With PBEsol, we obtain for Sc₃SiSe₂ (C2/c) an electronic DOS in a window of about ±0.4 eV centered on the Fermi energy of 0.334 states/eV per atom, a polycrystalline shear modulus in the Voigt-Reuss-Hill approximation of 56.17 GPa, a VRH Young's modulus of 138.5 GPa, a νH of 0.233, a polycrystalline longitudinal sound velocity of 5.988 km/s and a vt (polycrystal) of 3.531 km/s.